Simulation summary

the (001) monoclinic Zr4N5 surface (C2/m, no. 12) was studied in DFT-r2SCAN, where its surface formation energy equals 1.4 J/m2.

Within r2SCAN+rVV10, the (110) trirutile zinc tantalate surface is found to have a surface formation energy of 1.2 J/m2.

The (021) surface of PrGaTe2 (Pmc21) was studied in r2SCAN+rVV10, where its surface formation energy equals 0.6 J/m2.

Within DFT-r2SCAN, the (01-12) rhombohedral BiSc3Te2 surface (R-3m, no. 166) is found to have a surface formation energy of 0.6 J/m2.

Within DFT-r2SCAN, the (102) orthorhombic Ca3GdTe4 surface (Pmmm, no. 47) is found to have a surface formation energy of 0.4 J/m2.

Within DFT-r2SCAN, the (-211) triclinic Pd3Ag6Au2 surface (P-1, no. 2) is found to have a surface formation energy of 1.1 J/m2.

the (100) orthorhombic NaAg3O2 surface (Ibam, no. 72) was studied in DFT-r2SCAN, where its surface formation energy equals 0.7 J/m2.

Within DFT-r2SCAN, the (011) surface of Ca2AuN (Cmcm) is found to have a surface formation energy of 0.8 J/m2.

Within DFT-r2SCAN, the (101) orthorhombic Pd4SnSb3 surface (Imm2, no. 44) is found to have a surface formation energy of 0.8 J/m2.

Within DFT-r2SCAN, the (01-18) rhombohedral Al2Ti5N3 surface (R-3m, no. 166) is found to have a surface formation energy of 2.1 J/m2.

Within DFT-r2SCAN, the (001) orthorhombic Tl3TaO4 surface (Imm2, no. 44) is found to have a surface formation energy of 0.3 J/m2.

the (010) monoclinic RePO5 surface (C2/c, no. 15) was studied in DFT-r2SCAN, where its surface formation energy equals 0.8 J/m2.

The (100) surface of ThSb (Fm-3m) was studied in r2SCAN+rVV10, where its surface formation energy equals 0.8 J/m2.

Within r2SCAN+rVV10, the (111) cubic zirconia surface (Fm-3m, no. 225) is found to have a surface formation energy of 1.3 J/m2. Experiment gives ZrO2 (monoclinic, P21/c) a mean surface energy of 2.9 J/m² (surface enthalpy, hydrated surface, averaged over facets, calorimetry on nanoparticles).

the (11-20) rhombohedral Ca4TeSe3 surface (R3m, no. 160) was studied in DFT-r2SCAN, where its surface formation energy equals 0.5 J/m2.

Within DFT-r2SCAN, the (10-10) hexagonal BaRh6B4 surface (P6/mmm, no. 191) is found to have a surface formation energy of 1.5 J/m2.

Within DFT-r2SCAN, the (001) tetragonal SrCdCl4 surface (I41/a, no. 88) is found to have a surface formation energy of 0.3 J/m2.

Within r2SCAN+rVV10, the (101) monoclinic P2TeSe2 surface (C2/m, no. 12) is found to have a surface formation energy of 0.2 J/m2.

Within DFT-r2SCAN, the (10-13) surface of PaPt3 (P63/mmc) is found to have a surface formation energy of 1.6 J/m2.

Within DFT-r2SCAN, the (011) orthorhombic CaZn10Al2 surface (Fmmm, no. 69) is found to have a surface formation energy of 0.9 J/m2.

Within DFT-r2SCAN, the (110) surface of NbMnCo4 (F-43m) is found to have a surface formation energy of 2.6 J/m2.

Within DFT-r2SCAN, the (0001) rhombohedral In3Te2 surface (R-3m, no. 166) is found to have a surface formation energy of 0.1 J/m2.

Within DFT-r2SCAN, the (101) defect chalcopyrite manganese thiogallate surface (remark: may be polar) is found to have a surface formation energy of 0.6 J/m2.

Within DFT-r2SCAN, the (100) cubic Cs12Rb3Au4 surface (Im-3m, no. 229) is found to have a surface formation energy of 0.1 J/m2.